orthorhombic (Pca2_1) Hf₀.₅Zr₀.₅O₂(001) ferroelectric capacitor with W(110) electrodes at zero bias, 8 cation planes thick, ordered alloy, bcc W strained to fit the film, abrupt single-domain model, polarization counted from cubic fluorite, with 1 O removed for each outermost cation at its top interface, polarized toward the top interface | r2SCAN+rVV10 (remark: not checked against measurements) | out-of-plane polarization at the film center normalized to the bulk value 81 %
Ta(NH₂)F₃* → Ta(NH)F₃* + H* on the N-terminated ε-TaN(10-11) surface | optB88-vdW//rev-vdW-DF2 (remark: the same calculation in rev-vdW-DF2 missed its lab check) | forward barrier Ea,fwd, referenced to the adsorbed reactant 1.17 eV
amorphous InGaZnO₄ with 6.9 OH groups/nm², Zn atom (in HOZn; bonded to O, and to 3 O of the surface) of the adsorbed product of the step O-ZnEt* + H2O → O-Zn(OH)* + C2H6 (earlier: ZnEt2 binds at O-H and loses Et as C2H6), coverage 0.86 × 10¹⁴ cm⁻² | r2SCAN on r2SCAN+rVV10 geometries (remark: one small patch, and a learned potential made the glass; the surface is metastable, as it has a lower form; the product may have lower forms) | Q_Bader of Zn (ground state) 1.29 e | Q_Bader of Zn (final state, incl. core-hole charge) 1.89 e | gain in QTAIM electron population of the adsorbate due to the core hole (exaggerates the charge transfer) 0.34
the gas-phase dissociative electron attachment e⁻ + IrCl → Ir + Cl⁻ | B2GP-PLYP-D3(BJ)//ωB97X-D3(BJ) (remark: not checked against measurements) | minimum energy thermochemically required for the reaction at 0 K -0.05 eV
the gas-phase silylation Ru(C2H5)Cp(CO)2 + SiHCl3 → Ru(SiCl3)Cp(CO)2 + C2H6 | ωB97M-V//ωB97X-D3(BJ) (remark: not checked against measurements; part of the path wasn't followed, so the barrier may be higher) | enthalpic barrier at 298 K from infinitely separated reactants along the singlet reaction path 143.2 kJ/mol
Ca + Ta system (two neutral atoms in free space), lowest-energy state found, with respect to the isolated atoms | scalar-relativistic ωB97M-V (remark: not checked against measurements) | E_int at R = 0.3 Å 8335.3 eV | E_int at R = 0.35 Å 5559.8 eV | E_int at R = 0.4 Å 3816.3 eV | E_int at R = 0.45 Å 2666.2 eV | E_int at R = 0.5 Å 1907.0 eV | E_int at R = 0.6 Å 1048.2 eV
α-quartz SiO2 (space group P3221), interstitial N, net spin 0 μB at charge +1 and 1 μB at charge 0 | r2SCAN (remark: from an extrapolated curve; such barriers missed their lab check, and real ones can be far lower) | height of the crossing point above the initial-state minimum in the configuration coordinate diagram, electron capture at q = +1 2.38 eV
amorphous In-Ga-Zn-O (In:Ga:Zn = 3:1:1), Ga atom (bonded to 4 O; 3.59 Å from the defect) at an O vacancy holding one H (charge +1; as H on metal; the missing O was bonded to 3 In; nearest metals In at 2.0 Å, In at 2.1 Å, In at 2.2 Å, In at 3.2 Å and Ga at 3.6 Å) | r2SCAN (remark: not checked against measurements; a learned potential made the glass; without the cell's charged background, about 0.2 eV higher per unit of positive charge; with the core hole its sign may differ) | initial-state Ga 1s core-level shift (CLS) from the mean Ga binding energy in the defect-free film 0.16 eV | defect-induced initial-state shift in the Ga 1s binding energy of the same atom 0.04 eV
CaCu5 (space group P6/mmm), averaged over orientations, single crystal with fully diffuse surfaces | RPBE + a Boltzmann size-effect model (remark: not checked against measurements; its bulk resistivity comes from a calculation that missed its lab check) | line resistivity at 295 K (5 nm CD, aspect ratio 1) 29.0 micro-ohm cm | line resistivity at 295 K (10 nm CD, aspect ratio 1) 17.7 micro-ohm cm | line resistivity at 295 K (20 nm CD, aspect ratio 1) 11.9 micro-ohm cm | line resistivity at 295 K (50 nm CD, aspect ratio 1) 8.42 micro-ohm cm
monoclinic HfO₂, molybdenum interstitial, charge +3, spin 1/2, about C1 symmetry, nucleus: O with 1 Mo at 2.04 Å and 4 Hf at 2.13 to 2.50 Å, 2.04 Å from the atom with the most spin | HSE06 | atomic p spin population ρp (PAW sphere) 0.022 electrons
clean ruthenium (0001) surface, reaction Ru(EtCp)2 → C14H17Ru* + H* (by C-H scission; Ru(EtCp)2 = bis(ethylcyclopentadienyl)ruthenium) at a full inhibitor layer of bis(dimethylamino)dimethylsilane (bound by SiMe2(NMe2)2 → SiC6H17N2* + ½ H2; 1.9 per nm²), less one molecule per cell,, simulation cell cross-section 1.57 nm² | r2SCAN+rVV10 (remark: an unconfirmed saddle) | Bader charge of the reacting Ru atom at the transition state 0.07 e | Bader charge of the reacting C atom at the transition state -0.32 e | Bader charge of the reacting H atom at the transition state -0.03 e
4H-SiC (space group P6₃mc, hexagonal), lead on the carbon site, 4H, hexagonal carbon site, neutral charge state, defect density 1e20 cm⁻³ | r2SCAN + T-matrix and Boltzmann transport (remark: this method missed its lab check) | mean rate of pure mass-difference scattering of phonons by defects at 2 THz 6.0 ns⁻¹ | mean rate of pure mass-difference scattering of phonons by defects at 3 THz 89 ns⁻¹ | mean rate of pure mass-difference scattering of phonons by defects at 4 THz 930 ns⁻¹ | mean rate of pure mass-difference scattering of phonons by defects at 6 THz 120 ns⁻¹ | mean rate of pure mass-difference scattering of phonons by defects at 8 THz 61 ns⁻¹ | mean rate of pure mass-difference scattering of phonons by defects at 12 THz 80 ns⁻¹